Calculations on a-In-Zn-O (In:Zn = 2:1) containing an H_i defect (mean across sites, E_F at CBM, reservoir ½H2) with HISS (remark: a learned potential made the glass; not checked against measurements; some of its traps are shallow in r2SCAN, and may ionise in a larger cell) yield an E_f (q = -1) of 0.55 eV and a formation energy in charge state -1 (hydride configurations only for charge -1) of 1.01 eV. With rev-vdW-DF2, we obtain for Al(C2H5)Cl/RhAl(110) with mixed Al/Rh termination (remark: this method missed its lab check) a formation energy ΔE_f with respect to solid aluminum and gaseous CH4, HCl and H2 of -1.46 eV. With rev-vdW-DF2, we obtain for cyclo[C(CH3)(SiH)CHCHCHCH] adsorbed on Si-terminated PtSi(011) (axes b < a < c) (remark: this method missed its lab check) a ΔE_f (vs. CH4(g), SiH4(g), H2(g)) of 4.69 eV. Calculations on Rh(cyclo[CCHCHCHCH])(CO)2 on Rh(111) with r2SCAN+rVV10//rev-vdW-DF2 (remark: the same calculation in rev-vdW-DF2 missed its lab check; a ligand is bound by another atom than usual; the slab's lower magnetic state isn't used) yield a formation energy ΔE_f with respect to solid rhodium and gaseous CH4, H2O and H2 of 7.31 eV.